DFT results

According to r2SCAN+rVV10, the band of the Si-O stretch of OH bonded to Si (mixed with the bend of OH bonded to Si; motion of the slab's own bonds; the lower in wavenumber of 2 such; 2 modes per cell) at the reacting site after the step O-H* + HfCp2Me2 → O-Hf(C5H5)2Me* + CH4 on α-cristobalite SiO2(101) slab bearing 4.9 single silanols (≡Si-OH) per square nanometer of surface (1.6 nm² surface cell) (remark: not checked against measurements; the product may have lower forms) has an infrared intensity (per cell, field normal to the surface) of 18 km/mol.